According to r²SCAN on r²SCAN+rVV10 geometries, a C atom (bonded to 2 O and C) of intact adsorbed acetic acid on bare GaAs(110) (coverage 0.74 per nm²) has a ground-state Bader charge of C of 1.58 e.
At the r²SCAN on r²SCAN+rVV10 geometries level, a C atom (in C2H6N; bonded to 3 H and N) of the adsorbed product of the step SiMe3(NMe2) → SiMe3* + NMe2* on bare hexagonal La2O3(0001) (coverage 0.83 per nm²) (remark: the product may have lower forms; a little less sure, as it converged slowly) shows a Q<sub>Bader</sub> of C (final state, incl. core-hole charge) of -0.75 e and a Bader electron gain ΔN of the adsorbate in response to core ionization (overestimates the transferred charge) of 0.18.
According to r²SCAN on r²SCAN+rVV10 geometries, a C atom (in C5H9N2, which has no bond to the surface; bonded to H and 2 N) of reacted 1,3-dimethylimidazol-2-ylidene (turned into C5H9N2 (with H from the slab, with no bond to the surface)) on Si(100)-(2×1), with one OH and one H on each dimer, and every OH on the same side of the row (coverage 0.85 per nm²) (remark: other products may be lower; less sure, as electrons probably drifted into a level that the hole pulls down) has a Q<sub>Bader</sub> of C (final state, incl. core-hole charge) of -0.16 e and a Bader electron gain ΔN of the adsorbate in response to core ionization (overestimates the transferred charge) of 0.13.
At the r²SCAN on r²SCAN+rVV10 geometries level, a C atom (bonded to 3 H and N; one of 4 alike) of gaseous bis(tert-butylimido)bis(dimethylamido)tungsten (W(NtBu)2(NMe2)2) (molecule in vacuo) shows a ground-state Bader charge of C of 0.39 e and a Q<sub>Bader</sub> of C (final state, incl. core-hole charge) of -0.76 e.
At the r²SCAN on r²SCAN+rVV10 geometries level, a C atom (bonded to H, 2 C and Ru, and to Ru of the surface) of intact adsorbed RuCp2 on (0001) face of ruthenium with 25% of its hcp hollows filled by oxygen in a 2×2 superstructure (adsorption density 0.99 nm⁻²) shows a ground-state Bader charge of C of -0.22 e, a Q<sub>Bader</sub> of C (final state, incl. core-hole charge) of -1.20 e and a Bader electron gain ΔN of the adsorbate in response to core ionization (overestimates the transferred charge) of 0.48.
According to r2SCAN, a C-for-O substitution adjacent to a Mg-for-Hf substitution in monoclinic hafnium(IV) oxide (space group P2<sub>1</sub>/c) (charge +2, on the O site with 3 Hf at 2.04 to 2.14 Å, atom: C with 2 O at 1.31 to 1.34 Å, 1 Mg at 2.34 Å and 2 Hf at 2.41 to 2.61 Å, part of the defect) has a ground-state Bader charge of C of 1.05 e.
At the r²SCAN on r²SCAN+rVV10 geometries level, a C atom (bonded to 3 H and C) of intact adsorbed EtOH on bare NiSi(010), in the setting Pnma, whose b is the shortest axis (coverage 0.89 per nm²) (remark: the thin slab distorts; the surface is metastable, as it has a lower form; the hole is probably overscreened in this small cell) shows a Q<sub>Bader</sub> of C (final state, incl. core-hole charge) of -1.12 e and a Bader electron gain ΔN of the adsorbate in response to core ionization (overestimates the transferred charge) of 0.31.
According to r²SCAN on r²SCAN+rVV10 geometries, a C atom (in C2F3O2; bonded to 2 O and C) of reacted CF3COOH (split into C2F3O2 (on Al) and H (on O)) on amorphous Al<sub>2</sub>O<sub>3</sub> bearing 7.2 OH groups per square nanometer (adsorption density 0.90 nm⁻²) (remark: one small patch, and a learned potential made the glass; the surface is metastable, as it has a lower form; other products may be lower) has a ground-state Bader charge of C of 1.80 e.
At the r²SCAN on r²SCAN+rVV10 geometries level, a C atom (in a molecule with no bond to the surface; bonded to 2 H, O and C; one of 4 alike) of intact adsorbed Si(OEt)4 on amorphous SiO<sub>2</sub> bearing 4.1 OH groups per square nanometer (adsorption density 0.69 nm⁻²) (remark: one small patch, and a learned potential made the glass; the surface is metastable, as it has a lower form) shows a ground-state Bader charge of C of 0.45 e, a Q<sub>Bader</sub> of C (final state, incl. core-hole charge) of -0.55 e, a Bader electron gain ΔN of the adsorbate in response to core ionization (overestimates the transferred charge) of 0.04 and a range (max − min) of C 1s shifts over like atoms in the initial-state approximation of 0.51 eV.
At the r²SCAN on r²SCAN+rVV10 geometries level, a C atom (bonded to 3 H, and to Si of the surface) of intact adsorbed CH3 on bare CoSi2(111), ending in a Si-Co-Si trilayer (coverage 0.91 per nm²) shows a ground-state Bader charge of C of -0.72 e, a Q<sub>Bader</sub> of C (final state, incl. core-hole charge) of -1.40 e and a Bader electron gain ΔN of the adsorbate in response to core ionization (overestimates the transferred charge) of 0.38.
At the r2SCAN level, an O-for-C substitution in 4H-carborundum (4H polytype, charge 0, on the C site with 4 Si at 1.89 Å, atom: C with 4 Si at 1.90 to 1.91 Å, 3.1 Å from the defect) shows a ground-state Bader charge of C of -2.71 e and a Bader charge difference Δq of C (defective minus pristine crystal) of 0.02 e.
According to r²SCAN on r²SCAN+rVV10 geometries, a C atom (bonded to 2 O and C) of gaseous acetic acid (AcOH) (molecule in vacuo) has a ground-state Bader charge of C of 1.60 e and a Q<sub>Bader</sub> of C (final state, incl. core-hole charge) of 0.49 e.
According to r²SCAN on r²SCAN+rVV10 geometries, a C atom (in C6H14N; bonded to 3 H and C; one of 4 alike) of the adsorbed product of the step SiH3(NiPr2) → SiH3* + NiPr2* on bare Mo(110) (coverage 0.89 per nm²) (remark: the product may have lower forms) has a ground-state Bader charge of C of 0.02 e, a Q<sub>Bader</sub> of C (final state, incl. core-hole charge) of -1.12 e, a Bader electron gain ΔN of the adsorbate in response to core ionization (overestimates the transferred charge) of 0.56 and a range (max − min) of C 1s shifts over like atoms in the initial-state approximation of 0.06 eV.
According to r2SCAN, C migration by the interstitial mechanism in RuAl (space group Pm-3m) (at the highest saddle for diffusion in three dimensions, C next to 2 Ru and 2 Al) has a Bader charge on C of -1.39 e and a QTAIM atomic basin volume of C of 10.4 Å³.
According to r²SCAN on r²SCAN+rVV10 geometries, a C atom (in C5O5W; bonded to O and W, and to Ni of the surface) of reacted W(CO)6 (split into C5O5W (on Al and Ni) and CO (on Ni)) on bare NiAl(110) (coverage 1.08 per nm²) (remark: other products may be lower) has a ground-state Bader charge of C of 0.42 e, a Q<sub>Bader</sub> of C (final state, incl. core-hole charge) of -0.28 e and a Bader electron gain ΔN of the adsorbate in response to core ionization (overestimates the transferred charge) of 1.08.
At the r²SCAN on r²SCAN+rVV10 geometries level, a C atom (bonded to 3 C; C-C 1.35 to 1.51 Å; one of 2 alike) of gaseous pentamethylcyclopentadiene (C5Me5H) (isolated molecule) shows a ground-state Bader charge of C of 0.02 e and a Q<sub>Bader</sub> of C (final state, incl. core-hole charge) of -1.20 e.